First-principles data

We ran PBEsol on Si2CGe (P3m1) and found that its density of states within about 0.4 eV of the Fermi energy is 0.165 states/eV per atom.
We ran PBE+D3(BJ) on Tl substituting for Sr in SrSnNCl (R3m) (14.3% Tl) and found that its lattice parameter a is 3.665 Å, its c-axis lattice parameter is 22.75 Å, its doped-site bond distance d$_{avg}$, averaged over the 6 nearest neighbours is 2.876 Å and its relative change in volume per atom is -1.030 %.